First-principles data

formula & symmetry & case & theory & DOS within ~0.2 eV of EF [states/eV per atom] \\
\hline
PtCuSb & Cmce, #64 & (001)-oriented surface, 6.4 Å thick film & PBEsol & 0.462 \\
SnGe8C & R3m, #160 & (11-20)-oriented surface, 5.9 Å thick film & r²SCAN & 0.232 \\
Sn2IrLa6 & P-62m, #189 & (10-10)-oriented surface, 14.7 Å thick film & vdW-DF-cx & 1.100 \\
Ag3Pd5 & Fmmm, #69 & - & r²SCAN & 0.669 \\